Calculations on the tetragonal Sc-Zr-In compound Sc2ZrIn (1 0 0) surface (space group I4/mmm, tetragonal) (6.6 Å thick film) with MACE-MPA-0 (machine-learned potential) yield a surface energy σ of 1.29 J m-2.